AlVO₄ (aluminium orthovanadate) (#13) by r2SCAN+rVV10 → net magnetic moment μ 0.00 Bohr magnetons per atom
ordered HfBr₀.₅Cl₀.₅ (#160) by PBE → net magnetic moment μ 0.00 Bohr magnetons per atom